[r2SCAN meta-GGA] Be4ZnTe5 in I-4: bulk modulus = 57 GPa
[HSEsol] ordered Ge0.85Si0.15Se1.8S0.2 in P222: net magnetic moment μ = 0.00 μB/atom
[DD-r²SCANH with spin-orbit coupling] ZnGeAsP in Cc: calculated band-gap energy = 1.52 eV
[Boltzmann equation in r²SCAN+rVV10] ordered Mg0.75Cd0.25Se in P-43m: wave-like tunneling fraction of the lattice thermal conductivity at room temperature from the Boltzmann transport equation with r2SCAN = 1.50 %, lattice thermal conductivity anisotropy ratio κ_max/κ_min at room temperature (BTE, r2SCAN) = 1.00, minimum over directions of the lattice thermal conductivity κl at room temperature from r2SCAN Boltzmann transport = 8.50 W/(m·K), ⟨Γ/ω⟩ (phonon BTE, r2SCAN, 300 K) = 0.84 %, r²SCAN+rVV10 κl,avg at room temperature = 8.5 W/(m·K)
[HSE06 hybrid DFT] Cd2PI in P212121: calculated band-gap energy = 2.16 eV
[r2SCAN meta-GGA] LaTcO5 in P4/nmm: ρ = 4.26 g/cc, E_hull (compound itself excluded from the hull) = 25 meV per atom, cohesion energy = 5.78 eV/atom
[r2SCAN meta-GGA] SrMg2N2 in P63/mmc, (0001) surface: surface energy γ = 1.02 J m-2
[r2SCAN meta-GGA] Mg3H4O in P3m1, (01-13) surface: surface energy γ = 0.56 J m-2